We ran r2SCAN+rVV10 on a (10-10) slab of cinnabar-type mercuric selenide (top layer Se, then Hg) and found that its surface relaxation Δz of the outer Se atoms (relative to the slab center, outward positive) is 0.10 Å.
We ran DFT-r2SCAN on the (010) surface of BiZrO4 (P-1) (ending in 2 O over Bi) and found that its theoretical E_gap at the surface is 1.26 eV.
When a (101) slab of Ag2CdSnSe2S2 (Fmm2, No. 42) (top layer S, then CdSn, from the bulk band edges) is calculated with DFT-HSE06, the IP is 7.33 eV.
We ran DFT-HSE06 on a Ge–Bi defect pair (Ge_Si–Bi_Si) in diamond cubic silicon (remark: shallow levels aren't counted) and found that its only stable charge state is 1 e.